DFT results

LAK on r2SCAN geometries gives Si3Ge (P-4m2) with Zn on 6.25% of the Ge sites (7.5×10²⁰ cm⁻³) (ordered alloy, periodic array of neutral dopants, at the undoped r2SCAN lattice, no spin-orbit coupling) (remark: not checked against measurements) an energy of the conduction valley at 0.33 of the way from Γ to Z relative to the band edge (undoped host) of 0.156 eV and a change on doping in the energy of the conduction valley at 0.33 of the way from Γ to Z relative to the band edge of -0.020 eV.
DFT (r2SCAN) predicts that In-substituted Si3Ge (P-4m2, 0.521% of Si atoms replaced, dopant density 1.9×10²⁰ cm⁻³) (ordered alloy, neutral dopants (periodic supercell), site neighbored by 2 Si and 2 Ge, pristine r2SCAN lattice, site symmetry mm2, spin-orbit coupling excluded) (remark: not checked against measurements; another form is close in energy, and other methods may prefer it) has an energy of the conduction valley at 0.33 of the way from Γ to Z relative to the band edge (undoped host) of 0.189 eV and a change on doping in the energy of the conduction valley at 0.33 of the way from Γ to Z relative to the band edge of 0.003 eV.